Calculated properties

[r²SCAN] orthorhombic magnesium cadmium beryllium sulfide (MgCdBe2S4) (C222_1, orthorhombic): G = 24 GPa, Young's modulus = 65 GPa
[r²SCAN] cubic strontium indium niobium oxide (SrInNb2O6) (Fm-3m, cubic): G = 97 GPa, Young's modulus = 249 GPa
[r²SCAN] CoSbS (P213): G = 93 GPa, Young's modulus = 221 GPa
[r2SCAN+rVV10] Ca2PbF6 (Pnma): G = 29 GPa, Young's modulus = 79 GPa
[r²SCAN] rhombohedral ruthenium iridium silicide (Ru4IrSi5) (R-3m, rhombohedral): G = 106 GPa, Young's modulus = 283 GPa
[r²SCAN] hexagonal Ba-Pd-Sn compound BaPd2Sn (P6_3/mmc, hexagonal): G = 23 GPa, Young's modulus = 61 GPa
[r2SCAN+rVV10] orthorhombic Ga12SbAs2P9 (I222, orthorhombic): G = 54 GPa, Young's modulus = 132 GPa
[r²SCAN] hexagonal MnInO3 (P6_3cm, hexagonal): G = 70 GPa, Young's modulus = 186 GPa
[r²SCAN] LiCuZnAl (F-43m): G = 57.4 GPa, Young's modulus = 143 GPa
[r2SCAN+rVV10] monoclinic NaCa3AlAs2Se2 (C2/c, monoclinic): G = 34 GPa, Young's modulus = 83 GPa
[r²SCAN] orthorhombic barium silver oxide (Ba2AgO3) (Pbcm, orthorhombic): G = 37 GPa, Young's modulus = 95 GPa
[r²SCAN] monoclinic niobium oxide (NbO2) (P2_1/c, monoclinic): G = 96.7 GPa, Young's modulus = 254 GPa [measured: NbO2 (tetragonal, I41/a): shear modulus = 97.7 GPa (298 K, Hill average from single-crystal constants, ultrasonic pulse)]